According to r2SCAN, w-BN (space group P63mc) (+2.25% shear strain between [11-20] and [1-100]) has an energy relative to the unstrained cell of 3.920 meV/atom and a shear stress of 9.467 GPa.
According to PET-OMat-S (machine-learned potential), GaAl2B2N5 (space group R3m) (-1.5% biaxial strain in the (0001) plane) has an energy relative to the unstrained cell of 6.763 meV/atom and a mean in-plane stress, positive in tension of -8.119 GPa.
At the PET-OMAD-S (machine-learned potential) level, CdZn2S3 (space group I-4m2) (+2.25% biaxial strain in the (001) plane) shows an energy relative to the unstrained cell of 4.717 meV/atom and a mean in-plane stress, positive in tension of 1.593 GPa.
According to r2SCAN+SOC, Zn2La2PSbO2 (space group P4mm) (+1.5% uniaxial strain along [100]) has an energy relative to the unstrained cell of 1.924 meV/atom and a uniaxial stress, positive in tension of 2.060 GPa.
At the r2SCAN+SOC level, BaB2SnO6 (space group R-3) (-1.5% biaxial strain in the (0001) plane, other dimensions held) shows an energy relative to the unstrained cell of 5.936 meV/atom and a mean in-plane stress, positive in tension of -5.050 GPa.
According to PBEsol, AlIn3P2As2 (space group P3m1) (-4.5% uniaxial strain along [1-100], other dimensions held) has an energy relative to the unstrained cell of 18.07 meV/atom and a uniaxial stress, positive in tension of -5.152 GPa.
According to PET-MAD-S 1.6 (machine-learned potential), GeSi6C (space group P3m1) (+0.5% biaxial strain in the (0001) plane) has an energy relative to the unstrained cell of 0.588 meV/atom and a mean in-plane stress, positive in tension of 1.044 GPa.
According to MACE-MPA-0 (machine-learned potential), Cu4FeS4 (space group I-42m) (+3% uniaxial strain along [001]) has an energy relative to the unstrained cell of 2.893 meV/atom and a uniaxial stress, positive in tension of 1.873 GPa.
According to PBEsol, barium indate (Ba2In2O5) (space group Ima2) (-1% biaxial strain in the (001) plane) has an energy relative to the unstrained cell of 1.930 meV/atom and a mean in-plane stress, positive in tension of -1.867 GPa.
At the LDA level, Janus SnSSe (space group P3m1) (+3% uniaxial strain along [11-20], other dimensions held) shows an energy relative to the unstrained cell of 6.821 meV/atom and a uniaxial stress, positive in tension of 3.258 GPa.
At the PBEsol level, GaIn2AsSb2 (space group P3m1) (+1.5% biaxial strain in the (0001) plane, other dimensions held) shows an energy relative to the unstrained cell of 4.755 meV/atom and a mean in-plane stress, positive in tension of 1.625 GPa.
According to PBEsol, MoLuO4Cl (space group P-1) (+2% biaxial strain in the (001) plane) has an energy relative to the unstrained cell of 5.679 meV/atom and a mean in-plane stress, positive in tension of 2.669 GPa.